We ran r2SCAN+D4+SOC on Si substituting for P in FrGaP (Immm) (25% Si) and found that its DOS near E_F (about ±0.4 eV) is 0.300 states/eV per atom.